Computed values

rutile GeO<sub>2</sub>, platinum incorporated on the germanium sublattice, charge +1, spin 1/2, about D2h symmetry, nucleus: Ge with 6 O at 1.85 to 1.92 Å, 3.48 Å from the atom with the most spin, mean of 4 alike
functional: PBEsol on HSE06 geometries
remark: the isotropic part lacks core polarization
isotropic ⁷³Ge hyperfine constant: 1.71 MHz
anisotropic ⁷³Ge hyperfine coupling constant b (A∥ = a + 2b): -0.02 MHz

zincblende SiGe, nickel incorporated on the silicon sublattice, an ordered alloy, charge -2, spin 1, about C3v symmetry, nucleus: Ge with 1 Ni at 2.33 Å and 3 Si at 2.39 to 2.41 Å, 2.33 Å from the atom with the most spin, mean of 3 alike
functional: r2SCAN on HSE06 geometries
remark: the isotropic part lacks core polarization
isotropic ⁷³Ge hyperfine constant: -34.2 MHz
anisotropic ⁷³Ge hyperfine coupling constant b (A∥ = a + 2b): -2.18 MHz

diamond-cubic Ge (space group Fd-3m), Cu on Ge's site, at the measured lattice, charge -1, spin 1, about C3v symmetry, nucleus: Ge with 4 Ge at 2.45 to 2.46 Å, 6.15 Å from the atom with the most spin, mean of 6 alike
functional: r2SCAN on HSE06 geometries
remark: the ground state is unsure; probably depends on the cell's size; sensitive to the k-mesh; the isotropic part lacks core polarization
isotropic ⁷³Ge hyperfine constant: -3.25 MHz
anisotropic ⁷³Ge hyperfine coupling constant b (A∥ = a + 2b): -1.02 MHz